Simulation summary

akimotoite (magnesium metasilicate) [R-3], -4.5% strain along the [1-100] axis, no transverse cell relaxation by PBEsol -> me* 0.41 m_e
AlIr₆Zr [P4/mmm] by PET-MAD-S 1.6 (machine-learned potential) -> average volume per atom 14.8 Å3/atom
ordered In₀.₆₂₅Ga₀.₃₇₅Te [Pm], (001)-plane biaxial strain: +0.5% by PBEsol -> length of lattice vector a 4.425 Å, lattice constant b 4.337 Å, cell parameter along the c axis 23.30 Å, calculated density 6.699 g/cm^3, average nearest-neighbor distance ⟨dNN⟩ 2.803 Å, shortest center-to-vertex distance in the Te coordination polyhedron 2.701 Å
HfPtSe₆Sn [P3m1] by r²SCAN+rVV10 -> theoretical smallest direct gap 1.254 eV
Cs2K2Mg4Sb3As [I4mm] by SCAN -> average volume per atom 33.5 Å3/atom
Hf4SnS10 [C2/m] by rev-vdW-DF2 -> ΔEf -1.46 eV per atom
MoTaV₄ [Cmmm] by PET-OMat-S (machine-learned potential) -> softest optical mode frequency at q = 0 (negative if unstable) 129.6 cm⁻¹
cubic BaTiO3 [Pm-3m], +3% shear strain between [001] and [110] by PBEsol -> E(ε) − E(0) 4.403 meV per atom, shear stress σs 3.756 GPa